Computed values

Q: What does HSE06 give for rhombohedral BaSiF6 (space group R-3m)?
A: The calculated electronic band gap is 10.04 eV.

Q: What does r2SCAN give for MgCd7O8 (space group P3m1)?
A: The net spin moment is 0.00 μB per atom.

In the lab, ZrAl3 (phase not stated) shows a work function of 3.31 eV (1400 K, approximate).
Task: estimate the r2SCAN result for a (2 2 1)-oriented surface of L12 ZrAl3.
Answer: E_vac − E_F 4.16 eV

Task: estimate the r²SCAN+rVV10 result for a (1 3 0)-oriented surface of orthorhombic Co2Ir (space group Cmcm).
Answer: E_vac − E_F 4.99 eV

Task: estimate the r2SCAN result for cubic perovskite PbHfO3.
Answer: calculated density 10.21 g/cm³, E_compound − E_competing phases 61 meV atom⁻¹ and E_coh per atom 6.26 eV/atom

Q: What does HSE06 give for CsSbO3 (space group R-3)?
A: The calculated smallest valence-to-conduction band separation at the same k-point is 4.59 eV and the calculated band-gap energy (incl. SOC) is 4.39 eV.

Task: estimate the HSE06+D3 result for Bi2OTe2 (space group P4/nmm).
Answer: average volume per atom 26.6 A^3/atom

Q: What does r2SCAN give for kesterite Ag2ZnGeS4 (space group I-4)?
A: The electronic part of the relative permittivity at the r²SCAN level is 6.48.

Q: What does r2SCAN give for hexagonal Gd2Co7B3 (space group P6/mmm)?
A: The average volume per atom is 11.6 A^3/atom.

Task: estimate the r²SCAN+rVV10 result for trigonal Sc6Se2S (space group P-31m).
Answer: bulk modulus 75 GPa

Task: estimate the RPA on RPBE's orbitals, for r²SCAN's lowest face result for cubic RhH2 (space group Fm-3m).
Answer: surface energy in the random phase approximation 1.03 J/m²

Task: estimate the the study of a defect (r²SCAN, along one configuration coordinate) result for Ca_{Ga} in monoclinic GaAl7N8 (space group Cm).
Answer: full width at half height of the defect luminescence band at 300 K 0.57 eV and Huang-Rhys factor of the defect 9.5

Q: What does r2SCAN give for a (0001)-oriented surface of trigonal RuIr2 (space group P-3m1)?
A: The energy of adsorption of H2O (r²SCAN meta-GGA) is -0.42 eV.

Q: What does r2SCAN give for a (1 5 0)-oriented surface of orthorhombic LaMnSi2 (space group Cmcm)?
A: The E_vac − E_F is 3.62 eV.

Q: What does HSE06, as a correction to r²SCAN+rVV10 give for a (11-20)-oriented surface of trigonal MgZn2As2 (space group P-3m1) (atoms: as cut)?
A: The IP_HSE06 is 4.19 eV and the HSE06 electron affinity is 3.43 eV.

Q: What does r2SCAN give for dilute-limit O incorporation in hexagonal V3SiC2 (space group P6_3/mmc)?
A: The heat of solution of oxygen on the carbon sublattice is -2.57 eV, the enthalpy of solution of O substituting for C at the solubility limit is 1.82 eV and the relaxation volume of O on the C site is 4.4 Å3.

Q: What does revTPSS give for orthorhombic FeCoP (space group Pnma)?
A: The ΔE_f is -0.60 eV/atom.

Q: What does r2SCAN give for the (20-25) surface of Au2Cd3 (space group R-3m)?
A: The E_vac − E_F is 4.02 eV.

Task: estimate the r²SCAN+rVV10 result for tetragonal SrWO4.
Answer: surface energy of the most stable (001) termination 0.693 J/m²

Task: estimate the r2SCAN result for the (211) surface of Fe2IrB2 (space group P4/mbm).
Answer: γ_surf 2.21 J/m²

Q: What does PBEsol give for cubic HfNi4Au (space group F-43m)?
A: The ΔE_f is -0.47 eV/atom.

Q: What does r2SCAN give for a (3 3 1)-oriented surface of full-Heusler Co2CrGa?
A: The E_vac − E_F is 4.19 eV.

Q: What does r2SCAN give for cubic AcPt3 (space group Pm-3m)?
A: The calculated density is 16.97 g/cm³, the E_compound − E_competing phases is 249 meV atom⁻¹, the E_coh per atom is 5.89 eV/atom and the Fermi-level density of states is 0.57 per eV per atom.

Q: What does the study of adsorption in HSE06 (starting from r²SCAN's structures) give for a (0001)-oriented surface of trigonal Zr2N (space group P-3m1)?
A: The ΔE_H* (HSE06) is -1.43 eV, the ΔE_Cl* (HSE06) is -2.91 eV and the HSE06 adsorption energy difference ΔE_H* − ΔE_Cl* is 1.48 eV.